First-principles data

clean Ru(0001), reaction Ru(EtCp)2 → C14H17Ru* + H* (by C-H scission; Ru(EtCp)2 = bis(ethylcyclopentadienyl)ruthenium) at a full inhibitor layer of hexafluoroacetylacetone (enol) (bound by Hhfac → C5HO2F6* + ½ H2; 2.5 per nm²), 1.57 nm² supercell, gas pressure 10 Pa by transition-state theory on r2SCAN+rVV10 (remark: not checked against measurements; assumes that the H is carried off; the inhibitors move aside, over an unknown barrier; with estimated vibrations) => log10(net TOF / s⁻¹) at 150 °C, without competing reactions -1.2, log10(net TOF / s⁻¹) at 250 °C, without competing reactions -1.3, log10(net TOF / s⁻¹) at 350 °C, without competing reactions -1.3
amorphous Si3N4 with 4.3 NH2 and 4.3 NH per nm², reaction [C11H19O2]* + HfCl4 → Cl* + [C11H19O2]HfCl3 at a full inhibitor layer of 2,2,6,6-tetramethyl-3,5-heptanedione (enol) (bound by Hthd + NH2* → C11H19O2* + NH3; 1.7 per nm²), 1.16 nm² cell, gas at 10 Pa by transition-state theory on HSE06-D3(BJ)//r2SCAN+rVV10 (remark: not checked against measurements; from a constrained structure, not a true saddle; its edge-sharing tetrahedra may be unusually reactive; one patch of a glass that a learned potential made; the final products' energy is unknown; the slab has a lower form; with estimated vibrations) => log10(net TOF / s⁻¹) at 150 °C, without competing reactions -34.8, log10(net TOF / s⁻¹) at 250 °C, without competing reactions -28.5, log10(net TOF / s⁻¹) at 350 °C, without competing reactions -24.2
OH-terminated amorphous HfO2 (6.7 OH nm⁻²), reaction O-H* + RuCp2 → O-Ru(C5H5)* + CpH (RuCp2 = bis(cyclopentadienyl)ruthenium), 1.19 nm² supercell, gas pressure 10 Pa by transition-state theory on HSE06-D3(BJ)//r2SCAN+rVV10 (remark: r2SCAN+rVV10 missed its lab check on sticking probabilities; one patch of a glass that a learned potential made) => log10(net TOF / s⁻¹) at 150 °C, without competing reactions -16.6, log10(net TOF / s⁻¹) at 250 °C, without competing reactions -12.3, log10(net TOF / s⁻¹) at 350 °C, without competing reactions -10.4, log10(net TOF / s⁻¹) at 450 °C, without competing reactions -9.0
clean Mo(110), reaction MoCl5 → MoCl4* + Cl* at a full inhibitor layer of diethyl disulfide (bound by Et2S2 → 2 C2H5S*; 2.6 per nm²), 1.54 nm² supercell, gas pressure 10 Pa by transition-state theory on rev-vdW-DF2//r2SCAN+rVV10 (remark: not checked against measurements; an upper limit; the adsorbed precursor is ionized, so this holds only at about one per cell; the inhibitors move aside, over an unknown barrier; with estimated vibrations) => log10(net TOF / s⁻¹) at 250 °C, without competing reactions 4.1, log10(net TOF / s⁻¹) at 400 °C, without competing reactions 4.1, log10(net TOF / s⁻¹) at 550 °C, without competing reactions 4.0